Calculated properties

CaY₂O₄ in Cmcm, orthorhombic by GGA-PBEsol => atomic volume 14 A^3/atom
Ba₃O(110) surface in Cmme, orthorhombic, 12.0 Å thick film by HSE (remark: doubtful: it includes the strain energy of another functional's geometry) => surface energy per unit area 0.3 J/m²
CoNi3Cu4 in R3m, (11-20) surface, 3.7 Å film by GGA-PBEsol => maximum local spin moment 1.906 μ_B
gamma-CuMoO4 in P-1 by r²SCAN => computed largest E_g near the Fermi energy 0.930 eV, computed E_LUMO − E_HOMO 0.930 eV
BaNi2Si in P63/mmc, (11-20) surface, 10.0 Å film by GGA-PBEsol => work function 2.9 eV
CoNi₅Cu₄(110) surface in P4/mmm, tetragonal, 5.2 Å thick film by MACE-MPA-0 (machine-learned potential) => surface energy per unit area 1.9 J/m²
InGa₂AsSb₂(010) surface in Cm, monoclinic, 6.5 Å thick film by r²SCAN => computed minimum direct band gap 0.831 eV
Nb₂Mo₃(100) surface in C2/m, monoclinic, 19.4 Å thick film by r²SCAN => work function 3.6 eV